Calculated properties

## Ge1 O4 Si1 (P-421m), Al_Ge, sublattice concentration 1/4
PBE results
remark: doubtful: it includes the strain energy of another functional's geometry
substitution energy E_sub: -2.64 eV

## La3 O6 Y1 (P3m1), N_O (site 4 of 6), sublattice concentration 1/18
PBEsol results
substitution energy E_sub: 5.48 eV

## MgZn3O4 (P3m1), F substituting for O (site 2 of 4), 1 in 16
SevenNet-0+D3(BJ) (machine-learned potential) results
substitution energy E_sub: 0.41 eV

## Mo3 Te8 W1 (Pm), Se_Te (site 1 of 8), sublattice concentration 1/16
r2SCAN+D3(BJ) results
substitution energy E_sub: -0.64 eV